DFT results

When cubic GeP2 (Pa-3) (16 GPa) is calculated with LDA, the mean atomic volume is 15 Å³/atom.
When AuCoS2 (R-3m) is calculated with PBEsol, the formation energy is -0.4 eV per atom.
We ran r²SCAN+rVV10+SOC on monoclinic SnCaKRbO4 (P2/m) and found that its calculated band gap is 2.8 eV.
We ran optB88-vdW on hexagonal Mg3BaTe4 (P63/mmc) and found that its hole eff. mass (directional harmonic avg.) is 0.222 mₑ.
When HfSeTe (P3m1) (at 1.5 GPa) is calculated with r²SCAN+rVV10, the softest optical mode frequency at q = 0 (negative if unstable) is 95.63 cm⁻¹.
We ran BLYP on tetragonal ordered AlAs0.8Sb0.2 (I-4) ([001] axis strained uniaxially by -0.8%) and found that its calculated band gap is 1.6 eV.
When MoCuAl2 (P4/mmm) is calculated with SCAN, the net magnetic moment μ is 0.1 Bohr magnetons per atom.
We ran r²SCAN+rVV10 on rhombohedral LaCa2O2 (R-3m) and found that its formation energy is -2.4 eV per atom.